Simulation summary

Task: estimate the r2SCAN meta-GGA result for monoclinic SrNiCuAu (Pc) (superlattice period 2 + 2).
Answer: atomic volume 20.9 Å³/atom

Task: estimate the MACE-MPA-0 (machine-learned potential) result for tetragonal RuInSn (P4/mbm) (superlattice period 1 + 1).
Answer: polycrystalline shear modulus in the Voigt-Reuss-Hill approximation 48.14 GPa, Young's modulus (Voigt–Reuss–Hill average) 123.4 GPa, Poisson's ratio (Voigt–Reuss–Hill average) 0.282, longitudinal sound velocity v_l (polycrystalline) 4.182 km/s, S-wave velocity of the polycrystalline material 2.305 km/s and Debye temperature Θ_D from the average sound velocity 279.7 K